Computed values

Task: estimate the r2SCAN result for MgAgAs-type ScAuSn.
Answer: E_f -0.85 eV atom⁻¹

Task: estimate the r2SCAN result for takedaite (calcium orthoborate).
Answer: E_f -3.15 eV atom⁻¹
Experiment gives it a formation enthalpy of -3429.1 kJ/mol (298 K).

Q: What does r2SCAN+rVV10 give for Ce₃CuSi₂ [#62]?
A: The E_f is -0.56 eV atom⁻¹.

Task: estimate the r2SCAN result for Ag16Cd7FeSi8O32 [C2].
Answer: E_f -1.48 eV atom⁻¹

Task: estimate the r2SCAN result for Sr₂InRuO₆ [#12].
Answer: E_f -2.22 eV atom⁻¹

Q: What does r2SCAN+rVV10 give for defect chalcopyrite cadmium indium selenide?
A: The E_f is -0.71 eV atom⁻¹.

Task: estimate the r2SCAN result for Sc₂NS [#166].
Answer: E_f -2.11 eV atom⁻¹

Q: What does r2SCAN+rVV10 give for SrCaMgP₂ [#36]?
A: The E_f is -1.27 eV atom⁻¹.

Task: estimate the r2SCAN result for Sc₅ZrCu₄ [#123].
Answer: E_f -0.20 eV atom⁻¹

Task: estimate the r2SCAN result for Dy₂Fe₁₇C₃ [#166].
Answer: E_f -0.06 eV atom⁻¹

Task: estimate the r2SCAN result for ZrAu4 [I4/m].
Answer: E_f -0.45 eV atom⁻¹

Q: What does r2SCAN give for Sc₂Ti₂N₃ [#166]?
A: The E_f is -1.82 eV atom⁻¹.

Task: estimate the r2SCAN+rVV10 result for CaMn₂Sb₂ [#164].
Answer: E_f -0.62 eV atom⁻¹

Q: What does r2SCAN+rVV10 give for orthorhombic bismuth metasilicate [#36]?
A: The E_f is -2.04 eV atom⁻¹.

Task: estimate the r2SCAN+rVV10 result for CdGeAsP [I212121].
Answer: E_f -0.14 eV atom⁻¹

Task: estimate the r2SCAN result for AuGaS2 [P3m1].
Answer: E_f -0.34 eV atom⁻¹

Q: What does r2SCAN give for PdTl₂ [#140]?
A: The E_f is -0.17 eV atom⁻¹.

Task: estimate the r2SCAN+rVV10 result for ScZr2In [P4/mmm].
Answer: E_f -0.30 eV atom⁻¹

Task: estimate the r2SCAN result for Y₄AsS₃ [#139].
Answer: E_f -2.17 eV atom⁻¹

Q: What does r2SCAN give for LiBa₃Zn₄ScSi₄TeO₂₀ [#5]?
A: The E_f is -2.64 eV atom⁻¹.

Task: estimate the r2SCAN result for Pt32Si16F [P4/mmm] (no spin).
Answer: E_f -0.75 eV atom⁻¹

Q: What does r2SCAN give for Mo₁₆FeNi₃₁ [#42]?
A: The E_f is -0.03 eV atom⁻¹.

Q: What does r2SCANh give for olivine-type Mg₂SiSe₄?
A: The E_f is -1.12 eV atom⁻¹.

Q: What does r2SCAN+U give for Rb₂Fe₂TiMo₆O₂₄ [#2]?
A: The E_f is -2.08 eV atom⁻¹.